DFT results

formula & case & theory & remark & result \\
\hline
thermal ALD process for TaSi₂ with Ta(CH₃O)₅ as the first precursor and SiH₂Cl₂ as the second reactant on Si-terminated TaSi₂(101̄2) & doses: 10 Pa for 2 s then 100 Pa for 10 s, with 5 s purges & a mean-field microkinetic model on optB88-vdW//rev-vdW-DF2 (worse than guessing on published processes) & this model missed its lab check; growth from the precursor alone may be false; the model has no sink for the precursor's carbon, so any that stays limits growth; saturation is unsure, as dense layers rebuild the surface; no growth of TaSi2, with solid SiC favoured; that may be false, as this functional puts deposition too far uphill & net growth per cycle (GPC) of Si at 100 °C 0.00 atoms/nm²; net growth per cycle (GPC) of Ta at 100 °C 0.00 atoms/nm²; net growth per cycle (GPC) of Si at 200 °C 0.00 atoms/nm²; net growth per cycle (GPC) of Ta at 200 °C 0.00 atoms/nm² \\
thermally driven atomic layer deposition of TiSi₂ on TiSi₂(111) (C54 phase, Si termination) with the TiCl₄ half-cycle followed by the SiH₂I₂ half-cycle & doses: 10 Pa for 2 s then 100 Pa for 10 s, with 5 s purges & a mean-field microkinetic model on RPBE//rev-vdW-DF2 (worse than guessing on published processes) & this model missed its lab check; saturation is unsure, as dense layers rebuild the surface; no growth of TiSi2; that may be false, as this functional puts deposition too far uphill; not yet steady & net growth per cycle (GPC) of Si at 300 °C 0.0058 atoms/nm²; net growth per cycle (GPC) of Ti at 300 °C 0.00 atoms/nm²; net growth per cycle (GPC) of Si at 400 °C 0.011 atoms/nm²; net growth per cycle (GPC) of Ti at 400 °C 0.00 atoms/nm² \\
thermal ALD of WSi₂ on Si-terminated tetragonal WSi₂(112) using W(C₆H₆)₂ and then Si₂H₆ & doses: 10 Pa for 2 s then 100 Pa for 10 s, with 5 s purges & a mean-field microkinetic model on rev-vdW-DF2 (worse than guessing on published processes) & this model missed its lab check; the model has no sink for the precursor's carbon, so any that stays limits growth; saturation is unsure, as dense layers rebuild the surface; no growth of WSi2, with solid SiC favoured; that may be false, as this functional puts deposition too far uphill & net growth per cycle (GPC) of Si at 300 °C 0.00 atoms/nm²; net growth per cycle (GPC) of W at 300 °C 0.00 atoms/nm² \\